Simulation summary

At the PET-MAD-S 1.6 (machine-learned potential) level, a neutral C vacancy defect in hexagonal Nb<sub>4</sub>C<sub>2</sub>PS (P-6m2) (under +2.4% of biaxial strain in the (0001) plane, 32-atom cell, from the pure elements) shows a defect formation enthalpy ΔH<sub>f</sub> of 1.5 eV.

According to DFT (PBE), a neutral W-on-Se antisite defect in 2H-tungsten diselenide (P6<sub>3</sub>/mmc) (24-atom cell, Se-rich) (remark: doubtful: it includes the strain energy of another functional's geometry) has a defect formation enthalpy ΔH<sub>f</sub> of 7.5 eV.

According to SevenNet-l3i5 (machine-learned potential), a neutral O vacancy defect (next to 1 Al, 1 Sc and 2 Y) in rhombohedral Y<sub>2</sub>ScAlO<sub>6</sub> (R3) (40-atom cell, from the pure elements) has a defect formation enthalpy ΔH<sub>f</sub> of 7.4 eV.

At the vdW-DF-cx level, a neutral O vacancy (site 1 of 2) in GeSiO4 (C2221) (24-atom cell, from the pure elements) shows a defect formation enthalpy ΔH<sub>f</sub> of 3.8 eV.

According to MACE-MPA-0 (machine-learned potential), a neutral S vacancy defect (site 4 of 4) in monoclinic ordered Mg<sub>0.2</sub>Zn<sub>0.8</sub>S<sub>0.8</sub>Se<sub>0.2</sub> (Cm) (30-atom cell, from the pure elements) has a defect formation enthalpy ΔH<sub>f</sub> of 3.8 eV.

At the r²SCAN+rVV10 level, a neutral N vacancy (site 3 of 4) in In3AlN4 (Pm) (32-atom cell, from the pure elements) (remark: doubtful: it includes the strain energy of another functional's geometry) shows a defect formation enthalpy ΔH<sub>f</sub> of 2.7 eV.

At the r2SCAN meta-GGA level, a neutral Ca vacancy in C15 CaAl2 (Fd-3m) (24-atom cell, Ca-rich) shows a defect formation enthalpy ΔH<sub>f</sub> of 2.2 eV.

According to r2SCAN meta-GGA, a neutral Se-on-S antisite defect (site 1 of 3) in a sheet of ordered SnS<sub>1.5</sub>Se<sub>0.5</sub> (36-atom cell, from the pure elements) has a defect formation enthalpy ΔH<sub>f</sub> of 0.2 eV.